According to one-shot HSE06 on r2SCAN+rVV10 orbitals and geometries, a free-standing (101) film of 3 cation layers cut from tetragonal (P42/nmc) Hf0.5Zr0.5O2 (indexed on a 3.6 × 3.6 × 5.2 Å cell, Hf and Zr in alternate planes, with 4 × (O replaced by 2 F) on each face per 45 Å² cell) (remark: this method missed its lab check; it may have no barrier to the lower form; only metastable; the k-mesh can miss a band edge) has an ionisation energy (from the bulk band edge, face with the higher vacuum level) of 11.17 eV and an ionisation energy (from the bulk band edge, face with the lower vacuum level) of 11.11 eV.